| Compound | Case | Theory | Remark | Result |
|---|---|---|---|---|
| interfacial Si occupying the Ga site at the Pt(110)/β-Ga$_2$O$_3$(100) contact | 1.89×10¹⁴ per cm² | r²SCAN | a lone dopant may differ; an idealized interface; this method failed its lab check on Si and Ge | Schottky barrier height for electrons 0.13 eV; Schottky barrier height to p-type material, φ$_{Bp}$ 2.89 eV |
| hexagonal Nb$_3$Te$_4$(10$\bar{1}$0)/cubic K$_2$Pt(110) | - | r²SCAN+rVV10 with HSE06 band edges | this method failed a lab check: a barrier's change between two metals on one substrate | n-type Schottky barrier height 0.50 eV; p-type Schottky barrier height 1.32 eV |
| tetragonal TaRu(101)/monoclinic HfS$_3$(001) | - | r²SCAN+rVV10 with HSE06 band edges | this method failed a lab check: a barrier's change between two metals on one substrate | n-type Schottky barrier height 0.02 eV; p-type Schottky barrier height 1.92 eV |
| CoSi–Si(111) interface, with segregated Ba | - | r²SCAN with HSE06 band edges | this method failed its lab check | n-type Schottky barrier height 0.46 eV; p-type Schottky barrier height 0.66 eV |
| Sc3Si5 on Si(110), with segregated Ti | - | r²SCAN with HSE06 band edges | this method failed its lab check | n-type Schottky barrier height 0.57 eV; p-type Schottky barrier height 0.55 eV |
| Mg$_3$La–c-BN(001) interface | - | r²SCAN with HSE06 band edges | this method failed its lab check | n-type Schottky barrier height 4.42 eV; p-type Schottky barrier height 1.36 eV |
| CoAl–AlAs(001) interface | - | r²SCAN with HSE06 band edges | this method failed a lab check: a barrier's change between two contacts on one III–V crystal; this method failed a lab check: a barrier's change between two nitrides or other such compounds on Si or Ge | n-type Schottky barrier height 0.97 eV; p-type Schottky barrier height 1.02 eV |
| Pmmn Ag3Sn(001) on Im-3 CoSb3(110) | - | r²SCAN+rVV10 with HSE06 band edges | this method failed a lab check: a barrier's change between two metals on one substrate | n-type Schottky barrier height 0.71 eV; p-type Schottky barrier height 0.08 eV |
| Zr$_3$Au–3C-SiC(110) interface | - | r²SCAN with HSE06 band edges | this method failed its lab check | n-type Schottky barrier height 0.30 eV; p-type Schottky barrier height 1.92 eV |
| cubic ScAs(100)/tetragonal RbAlF$_4$(001) | - | r²SCAN+rVV10 with HSE06 band edges | this method failed a lab check: a barrier's change between two metals on one substrate | n-type Schottky barrier height 6.33 eV; p-type Schottky barrier height 3.33 eV |
| TaSi$_2$–Si(100) interface, with segregated P | - | r²SCAN with HSE06 band edges | this method failed its lab check | n-type Schottky barrier height 0.56 eV; p-type Schottky barrier height 0.56 eV |
| orthorhombic Ni$_3$B(011)/orthorhombic ZrO$_2$(100) | - | r²SCAN+rVV10 with HSE06 band edges | this method failed a lab check: a barrier's change between two metals on one substrate | n-type Schottky barrier height 1.64 eV; p-type Schottky barrier height 3.86 eV |